crystal	space group	case	functional	result
rhombohedral Bi2GeTe4	R-3m, No. 166	(0001) surface	band alignment in G0W0 (on r2SCAN's bands)	G0W0 ionization potential 5.33 eV; one-shot GW electron affinity at the most stable facet 4.56 eV
orthorhombic Ga8SiO14	Pmc21, No. 26	(100) surface, atoms: as cut	G0W0 from r2SCAN, with the vacuum from r2SCAN	G0W0 ionization potential 8.02 eV; electron affinity from one-shot GW 2.99 eV